* Sr8Pd23HfO32 in I-4m2: r2SCAN ρ 7.90 g/cc, energy above the convex hull of competing phases 55 meV per atom, atomization energy per atom 4.61 eV/atom, DOS at E_F 0.09 per eV per atom
* Pt3Ge in I4/mcm, (211) surface: r2SCAN γ_surf 1.48 J m-2
* MgCo6P4 in P-6m2: r2SCAN Wulff shape elongation 1, flatness of the Wulff construction 1.14, Wulff-averaged surface energy 1.733 J m-2, formation energy ΔE_f for a 5 nm crystallite -0.384 eV/atom, ECS sphericity 0.94
* Ti4AlC3(10-12) slab in P63/mmc: r2SCAN workfunction 3.50 eV
* Cu3GaS4 in I-42m: r2SCAN E_form -0.51 eV/atom
* BaCu2Te2 in Pnma: HSEsol calculated direct band gap 1.17 eV, calculated fundamental gap including spin–orbit effects 0.99 eV, ρ 6.87 g/cc, energy above the convex hull of competing phases -23 meV per atom
* orthorhombic calcium metagermanate perovskite(110) slab: r2SCAN γ_surf 1.24 J m-2
* Ca3NF3 in Pm-3m, start: r²SCAN: GW (G0W0 from r²SCAN) calculated E_g 4.34 eV
* Mg2Ge2As3P(11-1) slab in C2: r2SCAN γ_surf 0.70 J m-2
* Tl5Pb(021) slab in Cmmm: r2SCAN workfunction 3.59 eV
* Y3SiN2(21-30) slab in P63/mmc: r2SCAN γ_surf 1.19 J m-2
* Sc2CoCuSn2(011) slab in Pmc21: r2SCAN (remark: on the Sc2Sn side of (011), C next to Sc, H to Co and Sc) adsorption energy ΔE_ads of CH4 dissociated into neighboring fragments, calculated with r2SCAN -0.05 eV
* Gd2Os in P-3m1: r²SCAN+rVV10 E_form 0.12 eV/atom
* Cu2MgSiSe3S in Pmn21: r2SCAN ρ 4.42 g/cc, energy above the convex hull of competing phases 13 meV per atom, atomization energy per atom 3.78 eV/atom
* Y2Zr3Ge4 in P21/c: r2SCAN incompressibility 109 GPa
* Y3InO6 in Ia-3, neutral V_In: r2SCAN vacancy-induced Δμ_tot 1 Bohr magnetons